First-principles data

| formula | system | functional | remark | Bader charge of W (ground state) [e] | Bader charge of W (with the core hole, counting its charge) [e] |
|---|---|---|---|---|---|
| bare W(110) | surface W atom (bonded to H and 10 W, and to C of the adsorbate; level with the adsorbate-free surface's top heavy atom; one of 2 alike) beside the adsorbed product of the step GaMe3 → GaMe2* + Me*, coverage 0.88 per nm² | r2SCAN on r2SCAN+rVV10 geometries | the product may have lower forms | 0.12 | -0.46 |